{"compound": "amorphous TiO₂ with 4.1 OH/nm²", "system": "reaction O-H* + TiCl4 → O-TiCl3* + HCl at a full inhibitor layer of butanethiol (bound by BuSH + OH* → C4H9S* + H2O; 2.7 per nm²), less one molecule per cell,, simulation cell cross-section 1.46 nm²", "method": "HSE06-D3(BJ)//r2SCAN+rVV10", "remark": "not checked against measurements; a higher saddle may lie on the way; an unconfirmed saddle; one patch of a glass that a learned potential made", "transition-state energy relative to the separated reactants [eV]": -0.84, "reaction barrier from the adsorbed state [eV]": 0.93, "transition-state destabilization by the inhibitor (positive if raised), inhibited minus uninhibited surface at their respective best sites [eV]": 0.46}
{"compound": "wurtzite AlN with 16.7% La on the cation sublattice, the La atoms filling neighboring basal planes in turn", "system": "no external stress, supercell composition Al₄₀La₈N₄₈, one polar domain", "method": "DFT-r2SCAN", "remark": "not checked against measurements", "e33 [C/m²]": 1.22, "e31 [C/m²]": -0.47, "e15 [C/m²]": -0.71, "e31,f [C/m²]": -0.91}